DFT results

crystal & symmetry & system & theory & result \\
\hline
orthorhombic BaCaZnBi$_{2}$ & No. 36 & - & PET-OMAD-S+D3(BJ) (machine-learned potential) & lowest optical phonon at the zone centre (negative if imaginary) 40.41 cm⁻¹ \\
cubic BaSi$_{2}$ & - & -1.2% isotropic strain within the (001) plane & SOGGA & lowest optical phonon at the zone centre (negative if imaginary) 56.84 cm⁻¹ \\
orthorhombic Mo$_{3}$Ge$_{4}$Si$_{2}$ & No. 21 & - & PBEsol & lowest optical phonon at the zone centre (negative if imaginary) 132.3 cm⁻¹ \\
monoclinic AgSn$_{2}$Br$_{5}$ & No. 15 & - & PBEsol & lowest optical phonon at the zone centre (negative if imaginary) 12.01 cm⁻¹; mean electronic relative permittivity 7.081; long-wavelength refractive index (mean over directions) 2.661 \\